Ta₂NiRh (Pmm2, orthorhombic), m/n superlattice, m = 3, n = 3 / HSE06 / density of states within about 0.4 eV of the Fermi level 0.638 states/eV per atom
TiTaRuCo3 (R3m) / HSE06 / volume 13 Å³/atom